crystal, space group, case, method, remark, result, lab value
TiAl2, Cmmm, "(010) surface, 12.1 Å film", PBE, doubtful: it includes the strain energy of another functional's geometry, E_surf 1.54 J m-2, -
rock salt InP, -, "P-site Si, 1/16 substitution", PBEsol, -, substitution energy E_sub 0.97 eV, -
chalcopyrite CdGeP2, "I-42d, tetragonal", "(110) face, 10.1-Å-thick slab", PBE, -, computed Eg^dir 1.123 eV, "CdGeP2 (chalcopyrite, I-42d): band gap 1.72 eV (300 K, direct, undoped)"
Al3InP2Sb2, Fmm2, -, LDA, -, hole effective mass (harmonic mean over directions) 0.181 m0, -
rhombohedral FeNiTi2O6, "R3, rhombohedral", -, PBE, -, maximum local spin moment 3.502 μ_B, -
trigonal Al5GaN6, "P31m, trigonal", "(10-10) face, 4.7-Å-thick slab", PBEsol, -, E_surf 2.49 J m-2, -
trigonal Ta2NbC3, "P-3m1, trigonal", "neutral vacancy on the Nb sublattice, 24-atom cell, μi = μi(pure element)", PBEsol, -, formation enthalpy 4.76 eV, -
triclinic Zn4Sn2SiGeN8, "P1, triclinic", -, PET-MAD-S 1.6 (machine-learned potential), -, formation energy -0.40 eV/atom, -
monoclinic In5GaP2As4, "Pm, monoclinic", "In-site Sn (site 3 of 5), 1/10 substitution", PBE, -, length of lattice vector a 7.440 angstrom; cell length b 4.284 angstrom; c-axis length 10.48 angstrom; mean dopant–neighbour distance over the 4 closest atoms 2.667 angstrom; relative change in volume per atom 1.112 %, -
monoclinic Pb3Sn2S3Se2, "Cm, monoclinic", "neutral vacancy on the Pb sublattice (site 2 of 3), 30-atom cell, μi = μi(pure element)", PBEsol, -, formation enthalpy 1.60 eV, -
monoclinic NbVO5, "Cm, monoclinic", "(010) face, 5.6-Å-thick slab", PBE, -, ionization potential 7.17 eV, -
MgZn2S3, R3m, "(11-20) surface, 3.8 Å film", r2SCAN+rVV10, -, electron affinity χ 2.94 eV, -